Computed values

- MoMn4Ga in F-43m: r²SCAN E_f 0.1 eV atom⁻¹
- Ti4CuN2 in Cmcm: r²SCAN unscreened Drude plasma energy 3.01 eV, smallest principal value of unscreened ħω_p 2.55 eV, lowest volume plasmon energy Ep 14.94 eV, fraction of incident sunlight absorbed by an opaque specimen 45 %, light transmittance τv of a 10 nm layer 26 %, hyperbolic bandwidth 0.00 eV
- Ba2CaF6 in Immm: r²SCAN ∂Eg/∂p 58.3 meV/GPa, calculated volume deformation potential of the band gap aV -3.93 eV, calculated direct band gap deformation potential ∂Eg,dir/∂ln V -3.74 eV, bulk modulus B 67.5 GPa
- Zr2Te in Pnma: r²SCAN mean Bader effective charge QB of Zr 0.78 e, mean Bader effective charge QB of Te -1.57 e
- SrPb2O2Cl2 in C2/m: r2SCAN+rVV10 shifted to the HSE06 gap static refractive index n(0) 2.01, high-frequency dielectric constant ε∞ 4.04, index of refraction at 589 nm 2.08, double refraction at long wavelengths 0.100, birefringence at 589 nm 0.110, Vd 20
- CaYSeS in R3m: r²SCAN G-modulus 47.4 GPa, modulus of elasticity 117 GPa, Poisson ratio (ν) 0.23, ρ 4.28 g cm⁻³, bulk modulus B 72.4 GPa, universal anisotropy 0.84
- RbNdO2 in R-3m: r2SCAN shifted to the HSE06 gap static refractive index n(0) 1.86, high-frequency dielectric constant ε∞ 3.45, index of refraction at 589 nm 1.89, double refraction at long wavelengths 0.081, birefringence at 589 nm 0.089, Vd 36
- EuLu2O4 in Pnma: r²SCAN effective hole mass parallel to b 7.3 m0
- LaNiIr in C2/m: r²SCAN electronic density of states at the Fermi level N(EF) 0.44 per eV per atom
- Fr2MoF5 in P4/mmm: r2SCAN+U maximum integrated spin magnetization within an atomic sphere 1.72 μ_B
- Mn2Cu4InSn in R-3m: r²SCAN Mn 3d electron count per atom (filled states) 5.6, DOS-weighted average of E − EF over occupied Mn 3d states -3.38 eV, Cu 3d electron count per atom (filled states) 9.8, DOS-weighted average of E − EF over occupied Cu 3d states -3.62 eV, In 5s electron count per atom (filled states) 1.3, DOS-weighted average of E − EF over occupied In 5s states -6.86 eV
- Os3Sn7 in Im-3m: r²SCAN plasma frequency ωp 2.58 eV, √⟨v_F²⟩ 2.92 ×10⁵ m/s, bulk resistivity × electron mean free path 24.2 ×10⁻¹⁶ Ω m²